Calculated properties

When L12 Pt3Ag (No. 221) is calculated with TASK (remark: not checked against measurements), the Fermi surface area summed over both spins is 43.7 Å⁻², the mean Fermi velocity is 6.35 ×10⁵ m/s and the density of states at the Fermi level is 0.842 states/(eV atom).
When the band of the O-H stretch of OH bonded to Hf (one mode per cell) at the reacting site before the step OH* + EtSH → SEt* + H2O on hydroxylated m-HfO2(-111) surface (OH coverage: 2.3 nm⁻² terminal, 2.3 nm⁻² bridging) (1.3 nm² per periodic cell) is calculated with GGA-PBEsol (remark: such values missed their lab check in r2SCAN+rVV10), the harmonic wavenumber is 3704 cm-1.
When the fluorine-on-oxygen substitutional defect in amorphous indium-gallium-zinc oxide (In:Ga:Zn molar ratio of 2:1:1) (on a fourfold O site with Zn (1.91, 1.95 Å) and In (2.18, 2.28 Å) neighbors in the pristine host, Fermi energy at the conduction band edge, with respect to ½F2 and ½O2) is calculated with HISS (remark: a learned potential made the glass; not checked against measurements; one site in one model), the formation energy (charge +1) is -0.62 eV.
We ran transition-state theory on HSE06-D3(BJ)//r2SCAN+rVV10 on the reaction AsH3(g) → AsH2* + H* (dissociative adsorption) at the two atoms of one dimer (bare As and bare As) on GaAs(001)-β2(2×4), clean (outermost-layer dimer, 2.55 nm² slab cell) (remark: r2SCAN+rVV10 missed its lab check on barriers; a higher saddle may lie on the way) and found that its log10 of the rate of crossing the barrier in s⁻¹ (from the gas at 1 Torr, per free site, 400 °C) is -8.7, its log10 of the rate of crossing the barrier in s⁻¹ (from the gas at 1 Torr, per free site, 550 °C) is -6.4 and its log10 of the rate of crossing the barrier in s⁻¹ (from the gas at 1 Torr, per free site, 700 °C) is -4.8.